Simulation summary

- atomic O adsorbed on clean W(110), coverage of 0.88 nm⁻²: rev-vdW-DF2 (remark: the same calculation in r2SCAN+rVV10 missed its lab check) adsorption energy, defined as E(adsorbate/surface) − E(surface) − E(free adsorbate) -7.38 eV, adsorption energy with respect to 1/2 O2(g) -4.29 eV
- rhombohedral Al5Mo in R-3c, no. 167, Mo lattice sites left vacant at random, defect-to-lattice-site ratio 6.2:100, corresponding to 38% of the molybdenum positions: PBEsol typical nearest-neighbour Mo–Mo separation 4.87 Å, typical shortest Mo–Al distance for each Mo atom 2.70 Å, typical nearest-neighbour Al–Al separation 2.71 Å